Computed values

Within PET-MAD-S 1.6 (machine-learned potential), ordered Sn0.75Ge0.25 (space group P-4m2, No. 115) is found to have a mixing energy relative to Ge and Sn in the Fd-3m structure of 33.76 meV atom⁻¹.